Simulation summary

tetragonal HfTi$_2$N$_3$ (#139), neutral N vacancy (V$_{\mathrm{N}}$) (next to 1 Hf and 5 Ti), 30-atom cell, from the pure elements by r²SCAN (remark: doubtful: it includes the strain energy of another functional's geometry) -> formation energy 3.50 eV
Ba2As2Se5 (P21), neutral Ba interstitial, 36-atom cell, from the pure elements by SCAN (remark: doubtful: it includes the strain energy of another functional's geometry) -> formation energy -1.63 eV